Calculated properties

We ran DFT (PBE) on Ge3 Si11 [Cm, #8] and found that its calculated largest eigenvalue gap in the neighborhood of the Fermi level is 0.502 eV and its calculated energy gap between occupied and unoccupied states is 0.502 eV. When ordered Al0.25In0.75 [I4/mmm, #139] is calculated with DFT-LDA, the bulk modulus K is 52 GPa.